Calculated properties

HfO2 (Pca2₁), (011) film at -3% biaxial strain, uniform polarization reversal with the polar and spacer layers swapping roles by r²SCAN (remark: not checked against measurements) -> energy barrier for polarization reversal 65.5 meV per formula unit, Ps along c (ΔP/2) 58.3 μC/cm²
parallel bilayer of GaSe-type AlS on H-MoTe2 in AbA BccB stacking, sites lettered from the bottom, anions in capitals, strained to a common lattice by LDA (remark: not checked against measurements) -> vertical separation between the closest atomic planes of neighboring layers 3.218 Å, Δφ (electrostatic potential in vacuum, above minus below) 55.4 mV, in-plane rigid-layer mode frequency 20.5 1/cm, interlayer breathing mode of rigid layers 33.1 1/cm
cyclo-CCCHCHCH_ads at the Ni/Si-terminated NiSi(111) surface by RPBE//rev-vdW-DF2 (remark: the same calculation in rev-vdW-DF2 missed its lab check) -> formation energy referenced to gas-phase CH4 and H2 6.59 eV
the reaction cyclo[CH2CH2CHCHCH]* → CpH* + H* on Ru(10-15) by RPBE//rev-vdW-DF2 -> activation barrier relative to the adsorbed reactant 0.29 eV
Mo(110), with half a layer of O in threefold hollows (2×1), Cl atom (bonded to Ta; Cl-Ta 2.26 Å; one of 2 alike) of intact adsorbed TaCl5, coverage 0.89 per nm² by r²SCAN+rVV10 (remark: at best metastable, as a reacted form is lower) -> perpendicular height above the outermost heavy atom of the adsorbate-free substrate 2.7 Å
CCHCHCCCHC(ads) on Ir(211) by rev-vdW-DF2 -> total net Bader charge summed over the adsorbate atoms -0.80 e, work function change upon adsorption at one adsorbate per 1.09 nm² -0.83 eV, highest harmonic wavenumber of the adsorbate 3101 1/cm
amorphous InGaZnO4 of low density (5.53 g/cm³), Ga atom (neighbours O at 1.87, 1.87 and 1.88 Å; H at 1.57 Å; nearest metal Zn at 2.94 Å; 1.57 Å from the defect) at an O vacancy holding one H (charge -1; as H on metal; the missing O was bonded to 2 In and 1 Ga; nearest metals In at 1.9 Å, Ga at 1.9 Å, In at 2.1 Å, Zn at 3.9 Å and Zn at 3.9 Å) by r²SCAN (remark: not checked against measurements; a learned potential made the glass; metals trap two of the electrons, and in HSE06 such forms are almost never as stable as charge +1; without the cell's charged background, about 0.2 eV higher per unit of positive charge; with the core hole its sign may differ) -> initial-state ΔBE(Ga 1s) vs. the Ga mean in the defect-free film -0.03 eV, initial-state gallium 1s core-electron binding energy minus that of the same atom without the defect -0.24 eV
biaxially strained (−1.5%) clean Si(001)-(2×1), reaction Al (second layer) + Si (top layer) → Al (top layer) + Si (second layer) (direct exchange between the top two layers; the two bonded atoms swap places directly, with no adatom or vacancy to help), 2.29 nm² cell by transition-state theory on RPBE//r²SCAN+rVV10 (remark: not checked against measurements; the reference surface relaxed to a lower form) -> log10 k (k in s⁻¹) at 400 °C 5.8, log10 k (k in s⁻¹) at 600 °C 7.6, log10 k (k in s⁻¹) at 800 °C 8.7, log10 k (k in s⁻¹) at 1000 °C 9.5